First-principles data

Q: What does RPBE give for an O vacancy near the o-HfO₂(100)/a-SiO₂ interface (0.7 Å into the orthorhombic HfO2 from interface 1, total charge 0, reaction: among the atoms of the O vacancy + H2, a step that breaks O-Si and forms Hf-O and Hf-H) (remark: one path at one site in one model; the start was held apart, and is no minimum; not checked against measurements)?
A: The energy of the initial state relative to the neutral site alone and H2 in the gas is 0.16 eV.

Task: estimate the r2SCAN+rVV10 result for polar orthorhombic Hf₀.₅Zr₀.₅O₂ with both Si substitution (3.12% of cation sites) and uncompensated O-site vacancies (1.56% of O sites) (no applied stress, one quasirandom Zr₁₆Hf₁₅SiO₆₃ supercell, single-domain homogeneous reversal by way of the T phase (P4_2/nmc)) (remark: this method missed its lab check; real films switch at far lower fields).
Answer: intrinsic coercive field from the path's steepest slope (forward) 9.8 MV/cm and intrinsic coercive field from the path's steepest slope (backward) 7.6 MV/cm

Q: What does GGA-PBEsol give for the band of the Si-C stretch of CH3 bonded to Si (mixed with the motion of the slab's own bonds; 8 modes per cell) on α-cristobalite SiO2(101) with 4.9 Si-CH3 per nm² (slab model with a cell area of 1.6 nm²) (remark: not checked against measurements; less sure, as it couples to atoms that were held; rough, from few k-points)?
A: The infrared intensity (per cell, summed over both in-plane directions) is 450 km/mol.

Task: estimate the LAK on r2SCAN geometries result for a Ga atom (neighbours O at 1.83, 1.86, 1.87 and 1.90 Å; nearest metal Ga at 2.97 Å; 4.62 Å from the defect) at an O vacancy holding one H (charge 0; as H on metal; the missing O was bonded to 3 Ga; nearest metals Ga at 1.7 Å, Ga at 1.8 Å, Ga at 2.0 Å, Ga at 3.2 Å and Ga at 3.5 Å) in non-crystalline Ga-Zn oxide of metal composition Ga:Zn = 5:1 (remark: not checked against measurements; a learned potential made the glass; the isotropic part lacks core polarization; this form is never the stable one in HSE06).
Answer: isotropic ⁶⁹Ga hyperfine coupling 114 MHz, principal ⁶⁹Ga hyperfine value (smallest in size) 110 MHz, principal ⁶⁹Ga hyperfine value (middle in size) 111 MHz and principal ⁶⁹Ga hyperfine value (largest in size) 122 MHz